Compound & Case & Functional & Remark & Result \\
\hline
Zn on Hf's site near the interface of amorphous HfO2 on amorphous In3GaZn2O8 & 5.4 Å into the amorphous HfO2 from interface 1, at a site bonded to 6 O & TASK & one site in one model; a metastable level in HSE06; involves a charge at which the stack's own anions bond to each other; the same calculation in HSE06 missed its lab check & defect level (0/-1) above E$_{V}$ of a-In$_{3}$GaZn$_{2}$O$_{8}$ 0.44 eV \\
extra O atom at an interstitial site near the amorphous Al$_{2}$O$_{3}$/amorphous In$_{3}$GaZn$_{2}$O$_{8}$ interface & d = 1.3 Å from interface 1 into a-Al$_{2}$O$_{3}$, bonding: 2 O (q = +2), 3 Al (q = -2) & HISS & one site in one model; a metastable level in HSE06; the defect moves or rebonds away from this site; its depth differs with its charge; the same calculation in HSE06 missed its lab check & defect level (-1/-2) above E$_{V}$ of a-In$_{3}$GaZn$_{2}$O$_{8}$ 1.76 eV \\